DFT results

formula  symmetry  system  theory  remark  result
α-lithium aluminum oxide  -  -1.5% strain applied along the [0001] axis  rigid-ion Morse (force field)  -  strain-induced change in total energy 1.425 meV/atom; σ_uniaxial (tensile > 0) -3.855 GPa
CdS  P3m1  -1.5% biaxial strain in the (0001) plane  Stillinger-Weber (force field)  -  strain-induced change in total energy 4.959 meV/atom; average in-plane stress (tensile positive) -2.179 GPa
Ti₂GaCuO₆  R3, No. 146  under uniaxial strain of +1.6% in the [1-100] direction, other dimensions fixed  DFT-PBE  -  strain-induced change in total energy 2.215 meV/atom; σ_uniaxial (tensile > 0) 4.608 GPa
Sc₂Ge₂Se₂S₃  P3m1, No. 156  (0001)-plane biaxial strain: +1%  LDA (VWN)  doubtful: it includes the strain energy of another functional's geometry  strain-induced change in total energy 12.18 meV/atom
GaS  -  sheet, -0.8% uniaxial strain in its plane, at right angles to a shortest lattice vector  PET-OMat-S (machine-learned potential)  -  strain-induced change in total energy 0.421 meV/atom; uniaxial stress as force per unit width (positive for tension) -0.602 N/m
ZnCo2S4  Fd-3m  +1.2% biaxial strain in the (110) plane  PET-OMAD-S (machine-learned potential)  -  strain-induced change in total energy 2.686 meV/atom; average in-plane stress (tensile positive) 2.324 GPa
Ni₃PdFe₂Mn₂  P4mm, No. 99  +1.5% strain applied along the [001] axis  PET-OMat-S (machine-learned potential)  -  strain-induced change in total energy 0.857 meV/atom; σ_uniaxial (tensile > 0) 1.459 GPa
TiZrHf₂N₄Br₄  -  nanosheet, ε_biax = +2.25% in plane  DFT (LDA)  -  strain-induced change in total energy 12.62 meV/atom; mean in-plane 2D stress (positive = tensile) 3.938 N/m